Simulation summary

a thermal average over PBEsol's bands (fitted to HSE06's, with spin-orbit coupling) gives BeSiAs2 in Pmc21 (carriers: holes) a hole conductivity effective mass (HSE06 bands) of 0.409 m₀.
phonons at Γ and the response to a field (r2SCAN+rVV10) gives Br1 Cd1 in P63/mmc (temperature: 600, bands: hse06, carriers: holes, doping: 19) a static relative permittivity supplied to AMSET of 7.8 and an effective PO phonon energy ħω_PO of 18 meV.
Boltzmann equation in r2SCAN gives AgCuHgSiTe4 in I-4 (temperature: 300) an average lattice thermal conductivity at 300 K from the Boltzmann transport equation with r2SCAN of 0.95 W/m-K, a smallest principal value of the lattice thermal conductivity tensor at 300 K from the Boltzmann transport equation with r²SCAN of 0.95 W/m-K, a lattice thermal conductivity anisotropy ratio κ_max/κ_min at 300 K (BTE, r2SCAN) of 1.02, a r2SCAN BTE mode-averaged phonon linewidth normalized by frequency at 300 K of 4.70 % and a Wigner coherence term as a fraction of the total lattice thermal conductivity at 300 K (r2SCAN, Boltzmann transport) of 8.43 %.
HSE06 with spin-orbit coupling where it matters, at 300 K gives ordered Ga1.5Al0.5O3 in R-3 (carriers: electrons) a conduction-band DOS effective mass from HSE06 of 0.30 m₀.
phonons alone in r2SCAN, at 300 K gives CaCu2Si in P63/mmc (spin-orbit: if heavy) a ρph(300 K) of 12.35 μΩ·cm and a conduction-electron mean free path at 300 K calculated with r2SCAN plus any correction for spin-orbit interaction of 11.7 nm.
r2SCAN gives Al1 Mg1 in Pm-3m a density ρ of 2.26 g/cm3, a crystal binding energy relative to isolated atoms of 2.58 eV per atom and a density of states at the Fermi energy of 0.338 per eV per atom.
r2SCAN+rVV10 gives Be1 Se3 Zn2 in Imm2 an elastic shear modulus of 37 GPa and an E of 94 GPa.
HSE06 gives Cl2 Ga1 In1 Se2 in P21 a formation enthalpy of -0.94 eV per atom.